| Crystal | Case | Functional | Remark | Result |
|---|---|---|---|---|
| Hf$_{0.5}$Zr$_{0.5}$O$_{2}$ with the monoclinic P21/c structure and 6.25% cationic substitution by Ge | epitaxial constraint: polar phase (111), biaxial strain -1%, orientation of lowest energy for this phase, 1 SQS, Hf$_{15}$Zr$_{15}$Ge$_{2}$O$_{64}$ | DFT (PBEsol) | not checked against measurements; the monoclinic phase is strongly distorted | mean static permittivity (at fixed strain) 23.4; static permittivity normal to the film (at fixed strain, with its long axis at about 55° to the film's normal, its twofold axis at about 55° to the film's normal and the normal within its acute angle) 22.2; mean optical permittivity 5.10; lowest principal static permittivity (at fixed strain) 16.9; middle principal static permittivity (at fixed strain) 23.2; highest principal static permittivity (at fixed strain) 30.1 |
| tetragonal (P42/nmc) ZrO2 with Y on 6.25% of the cation sites and Ta on 6.25% of the cation sites | stress-free, one quasi-random Zr28Y2Ta2O64 cell | r2SCAN meta-GGA | the same calculation in r2SCAN+rVV10 missed its lab check | mean static permittivity (at fixed strain) 54.2; lowest principal static permittivity (at fixed strain) 20.1; middle principal static permittivity (at fixed strain) 66.3; highest principal static permittivity (at fixed strain) 76.1 |